{"formula": "GaIn2As2Sb", "sg": "P3m1", "xc": "DFT-PBEsol", "density [g/cm3]": 5.558, "mean NN distance [Å]": 2.584, "lattice parameter a [Å]": 4.308, "c lattice constant [Å]": 10.62, "average distance between As and its 4 nearest neighbours [Å]": 2.593}
{"formula": "TiSeS", "sg": "P3m1", "case": "3 + 3 superlattice", "xc": "r²SCAN+D3(BJ)", "density [g/cm3]": 4.312, "mean NN distance [Å]": 2.473, "lattice parameter a [Å]": 3.466, "c lattice constant [Å]": 17.64, "average distance between Se and its 3 nearest neighbours [Å]": 2.540, "average distance between S and its 3 nearest neighbours [Å]": 2.423}